Sc3RuRh2Ge3 (space group Amm2) by r2SCAN → imaginary dielectric function ε_2 (interband only) at 3 eV 19, imaginary dielectric function ε_2 (interband only) at 5 eV 8.2